Task: estimate the a search for surface states (r2SCAN+rVV10) result for Tl₄PbTe₃ (space group No. 140) (remark: may differ on a face or cut of like energy; a narrow gap among heavy atoms, without spin-orbit coupling).
Answer: calculated extent of unoccupied surface states into the band gap 0.00 eV, calculated intrusion of filled surface bands into the bulk gap 0.00 eV and calculated energy range of the band gap covered by surface states 0.00 eV

Q: What does r2SCAN meta-GGA give for Zr₂Sn (space group No. 139) (remark: the magnetic order is undecided)?
A: The largest site-resolved magnetic moment is 0.26 μ_B, the saturation magnetic polarisation Js is 0.00 T, the unsigned degree of spin polarisation at EF is 0.00 % and the energy gain of the FM state over the most stable alternative spin configuration is -3 meV per magnetic atom.

Task: estimate the r2SCAN meta-GGA result for Th(TeO3)2 (space group P21/c).
Answer: net spin moment 0.00 μ_B/atom

Q: What does r2SCAN meta-GGA give for lithium metathiogermanate (Li₂GeS₃) (space group No. 36)?
A: The net spin moment is 0.00 μ_B/atom.

Task: estimate the r2SCAN+rVV10 result for La3PtSn (space group Pnma).
Answer: crystal density 7.71 g/cm3, energy above the convex hull of competing phases 77 meV per atom, cohesion energy 5.35 eV/atom and total density of states (TDOS) at EF 0.88 per eV per atom

When HoPd2Si (Pnma) is measured, the saturation moment per atom is 1.92 μB (Fe3C type).
Task: estimate the r2SCAN meta-GGA result for HoPd₂Si (space group No. 62) (remark: 4f moments left out).
Answer: net spin moment 0.00 μ_B/atom

Q: What does r2SCAN meta-GGA give for a cobalt interstitial defect (Coᵢ) in Ti₂TaC₂ (space group No. 15)?
A: The binding energy (BE) of one additional Co atom is -2.23 eV, the ΔV on adding one Co atom is 10.6 Å³ and the total magnetic moment of the cell with one extra Co atom relative to the pristine cell is 0.00 μ_B.

Q: What does r2SCAN meta-GGA give for K₄Nb₂O₇ (space group No. 12)?
A: The net spin moment is 0.00 μ_B/atom.

Q: What does r2SCAN meta-GGA give for Hf₇Te (space group No. 225)?
A: The net spin moment is 0.00 μ_B/atom.

Q: What does r2SCAN+rVV10 give for tantalum triselenide (TaSe₃) (space group No. 11)?
A: The enthalpy of formation is -0.76 eV/atom.

Q: What does r2SCAN+rVV10 give for BiIn₂Te₃ (space group No. 71)?
A: The modulus of rigidity (G) is 19 GPa and the Young's modulus E is 49 GPa.

Task: estimate the a hydrogen-like model (on r2SCAN's band mass) result for Li on Be's site in Be5Te3Se2 (space group I-4m2) (remark: a hydrogen-like estimate).
Answer: ionization energy of the deepest defect level, measured from the nearer band edge 0.11 eV and EA − EV of the dopant 0.11 eV